Simulation summary

* NbMnP2 [Pnma, #62]: r²SCAN modulus of rigidity (G) 95.7 GPa, Young's modulus of elasticity 232 GPa, Poisson's ratio 0.21, crystal density 5.94 g/cm^3, bulk modulus B 133 GPa, elastic anisotropy (universal index) 0.30